Computed values

hydrogen interstitial defect in amorphous In-Ga-Zn oxide of metal composition In:Ga:Zn = 1:3:2, 168-atom supercell, sample 2, E_F at the CBM, referenced to ½H2
functional: HSE06
remark: a learned potential made the glass; not checked against measurements
formation energy at the most stable site (charge +1): -0.69 eV
formation energy at the most stable site (charge -1, counting only the hydride at -1): 0.57 eV

Pca21-phase Hf0.5Zr0.5O2 doped with 6.25% La and 3.12% Ge (cation-site basis) and containing 1.56% compensating O vacancies (O-site basis), cell and ions relaxed to zero stress, single Zr15Hf14La2GeO63 SQS cell
functional: LDA
mean static permittivity (at fixed strain): 24.2
static permittivity along the long axis a (at fixed strain): 20.4
static permittivity along b (at fixed strain): 26.0
static permittivity along the polar axis c (at fixed strain): 26.1